DFT results

## bare W(110), reaction TaCl5 → TaCl4* + Cl* at a full inhibitor layer of aniline (bound by aniline → C6H6N* + ½ H2; 2.0 per nm²), less one molecule per cell,, 1.48 nm² cell, gas at 10 Pa
transition-state theory on rev-vdW-DF2//r²SCAN+rVV10 results
remark: not checked against measurements; the inhibitors move aside, over an unknown barrier; with estimated vibrations
Arrhenius activation energy at 400 °C, relative to the adsorbed state: 0.10 eV
log10 k_fwd (k_fwd in s⁻¹, adsorbed reactant) at 400 °C: 12.5
lg(k_rev/s⁻¹), T = 400 °C: 12.6
log10 of the site-normalized forward reaction rate in s⁻¹ at 400 °C, treating the reaction as irreversible: 4.0

## bare copper(111), reaction Hf(OtBu)4 → C16H35HfO4* + H* (by C-H scission; Hf(OtBu)4 = tetrakis(tert-butoxo)hafnium) at a full inhibitor layer of butanethiol (bound by BuSH → C4H9S* + ½ H2; 6.1 per nm²), less one molecule per cell,, lateral cell area 1.48 nm², under 10 Pa of gas
transition-state theory on optB88-vdW//r²SCAN+rVV10 results
remark: not checked against measurements; a surface atom is drawn up, over an unknown barrier; an unconfirmed saddle; with estimated vibrations
Arrhenius activation energy at 250 °C, relative to the adsorbed state: 2.21 eV
log10 k_fwd (k_fwd in s⁻¹, adsorbed reactant) at 250 °C: -9.7
lg(k_rev/s⁻¹), T = 250 °C: 6.9
log10 of the reaction probability at 250 °C: -19.8